Q: What does r2SCAN meta-GGA give for Pt3Si (Pnma)?
A: The Pt-projected mean phonon frequency is 104 1/cm and the Si-projected mean phonon frequency is 315 1/cm.

Task: estimate the r2SCAN + spin-orbit coupling result for electron transport in rhombohedral Ba4 Nb2 O12 Te1 (#160).
Answer: Seebeck coefficient S at T = 600 K and doping concentration 1e+18 cm⁻³ -752 μV/K, Seebeck coefficient S at T = 600 K and doping concentration 1e+19 cm⁻³ -554 μV/K, Seebeck coefficient S at T = 600 K and doping concentration 1e+20 cm⁻³ -360 μV/K and Seebeck coefficient S at T = 600 K and doping concentration 1e+21 cm⁻³ -178 μV/K

Task: estimate the r2SCAN meta-GGA result for rhombohedral Ag1 Ba2 F1 O2 (#166).
Answer: one-dimensional rms displacement of Ag atoms at 0 K 0.049 angstrom, one-dimensional rms displacement of Ba atoms at 0 K 0.042 angstrom, one-dimensional rms displacement of O atoms at 0 K 0.064 angstrom and one-dimensional rms displacement of F atoms at 0 K 0.080 angstrom

Q: What does r2SCAN meta-GGA give for triclinic Ba4 Bi2 O9 (#2) (remark: without LO-TO splitting)?
A: The highest phonon wavenumber at q = 0 (without LO–TO splitting) is 636 1/cm.

Q: What does r2SCAN+rVV10 and r2SCAN give for hexagonal ordered W0.5Mo0.5TeSe (#187) (remark: signs depend on the cell's orientation)?
A: The piezo constant e22 is 0.15 C/m2.

Task: estimate the r2SCAN meta-GGA result for Ca2ZnMoO6 (P21/c) (at 600 K).
Answer: 50% thermal conductivity accumulation frequency 78 1/cm and 90% thermal conductivity accumulation frequency 275 1/cm

Task: estimate the r2SCAN meta-GGA result for monoclinic Cu3 S1 Se2 Ta1 Te1 (#8) (at 600 K).
Answer: lattice thermal conductivity along the a axis 2.0 W/m·K, κL,b 2.1 W/m·K and lattice part of the thermal conductivity along c 2.0 W/m·K

Q: What does r2SCAN and r2SCAN+rVV10 give for Ba5As2O2 (Ima2)?
A: The max. EO coefficient rij is 3.24 pm/V, the largest product of the cubed refractive index and the Pockels coefficient is 56.9 pm/V and the maximum electro-optic figure of merit n³r/ε (ε along the field) is 2.78 pm/V.